[r2SCAN] Hf₂V₃Ni [R3̄m]: electrical resistivity along the a axis at 300 K = 56 μΩ-cm, resistivity ρc at T = 300 K = 89 μΩ-cm
[PBEsol + spin-orbit coupling] Pt2Te3 [R-3m]: electrical resistivity along the a axis at 300 K = 17 μΩ-cm, resistivity ρc at T = 300 K = 56 μΩ-cm
[r2SCAN] Sc₃NiPd₂ [P4/mmm]: electrical resistivity along the a axis at 300 K = 11 μΩ-cm, resistivity ρc at T = 300 K = 12 μΩ-cm
[PBEsol + spin-orbit coupling] Zr₄C₂SbSe [P6̄m2]: electrical resistivity along the a axis at 300 K = 20 μΩ-cm, resistivity ρc at T = 300 K = 41 μΩ-cm
[PBEsol + spin-orbit coupling] SrZnBi2 [I4/mmm]: electrical resistivity along the a axis at 300 K = 100 μΩ-cm, resistivity ρc at T = 300 K = 360 μΩ-cm
[PBEsol + spin-orbit coupling] YTaB₄ [P6/mmm]: electrical resistivity along the a axis at 300 K = 7.1 μΩ-cm, resistivity ρc at T = 300 K = 14 μΩ-cm
[r2SCAN] Ta₃W [Immm]: electrical resistivity along the a axis at 300 K = 9.1 μΩ-cm, ρb(300 K) = 12 μΩ-cm, resistivity ρc at T = 300 K = 17 μΩ-cm
[r2SCAN] ErOs₂Si₂ [I4/mmm]: electrical resistivity along the a axis at 300 K = 21 μΩ-cm, resistivity ρc at T = 300 K = 15 μΩ-cm
[PBEsol + spin-orbit coupling] LaPtIn [P-62m]: electrical resistivity along the a axis at 300 K = 86 μΩ-cm, resistivity ρc at T = 300 K = 45 μΩ-cm
[r2SCAN] Nb₃Ga₂ [P4/mbm]: electrical resistivity along the a axis at 300 K = 26 μΩ-cm, resistivity ρc at T = 300 K = 12 μΩ-cm
[PBEsol + spin-orbit coupling] Zr₆RuTe₂ [P6̄2m]: electrical resistivity along the a axis at 300 K = 130 μΩ-cm, resistivity ρc at T = 300 K = 26 μΩ-cm
[r2SCAN] BaGa₄ [I4/mmm]: electrical resistivity along the a axis at 300 K = 18 μΩ-cm, resistivity ρc at T = 300 K = 38 μΩ-cm
[r2SCAN] Ni₂PdSb₆ [P3̄1m]: electrical resistivity along the a axis at 300 K = 23 μΩ-cm, resistivity ρc at T = 300 K = 17 μΩ-cm
[PBEsol] Fe₅Ir [Cmmm]: electrical resistivity along the a axis at 300 K = 11 μΩ-cm, ρb(300 K) = 12 μΩ-cm, resistivity ρc at T = 300 K = 12 μΩ-cm
[r2SCAN] D024 TiPd₃ [P6₃/mmc]: electrical resistivity along the a axis at 300 K = 37 μΩ-cm, resistivity ρc at T = 300 K = 33 μΩ-cm
[r2SCAN] Zr₃Cu₄Ge₂ [P6̄2m]: electrical resistivity along the a axis at 300 K = 80 μΩ-cm, resistivity ρc at T = 300 K = 73 μΩ-cm